Simulation summary

As3 Zn1 Zr5 (P6₃/mcm) by r2SCAN meta-GGA => Re εr at 633 nm wavelength -1.3, imaginary part of the dielectric constant at a wavelength of 633 nm 23
CoV3(PO4)6 (P1) by r²SCAN+U => bulk modulus 62 GPa